Calculated properties

reaction Ru(hfac)2(CO)2(g) + CH3CH(CH3)OH(g) → Ru(s) + 2 Hhfac(g) + CH3C(CH3)O(g) + 2 CO(g), Hhfac: hexafluoroacetylacetone (enol), hfac: hexafluoroacetylacetonate by optB88-vdW//rev-vdW-DF2 (remark: this method missed its lab check, putting depositions too far uphill) → reaction energy (electronic) 2.86 eV, reaction Gibbs energy at 200 °C with all gaseous species at partial pressures of 1 bar 0.05 eV, reaction Gibbs energy at 300 °C with all gaseous species at partial pressures of 1 bar -0.48 eV, reaction Gibbs energy at 400 °C with all gaseous species at partial pressures of 1 bar -1.00 eV
the reaction Ni(iPr-dad)2(g) + 2 H2(g) → Ni(s) + 4 C2H4(g) + 4 HCN(g) + 4 CH4(g), iPr-dad: 1,4-diisopropyl-1,4-diazabutadiene by r2SCAN+rVV10//rev-vdW-DF2 (remark: this method missed its lab check, putting depositions too far uphill) → reaction energy (electronic) 6.93 eV, reaction Gibbs energy at 200 °C with all gaseous species at partial pressures of 1 bar -0.92 eV, reaction Gibbs energy at 300 °C with all gaseous species at partial pressures of 1 bar -2.42 eV, reaction Gibbs energy at 400 °C with all gaseous species at partial pressures of 1 bar -3.90 eV
reaction Rh(acac)(CO)2(g) + 19/6 O3(g) → Rh(s) + 3 CO2(g) + 4 CO(g) + 7/2 H2O(g), acac: acetylacetonate by optB88-vdW//rev-vdW-DF2 (remark: this method missed its lab check, putting depositions too far uphill) → reaction energy (electronic) -20.18 eV, reaction Gibbs energy at 200 °C with all gaseous species at partial pressures of 1 bar -24.71 eV, reaction Gibbs energy at 300 °C with all gaseous species at partial pressures of 1 bar -25.62 eV, reaction Gibbs energy at 400 °C with all gaseous species at partial pressures of 1 bar -26.52 eV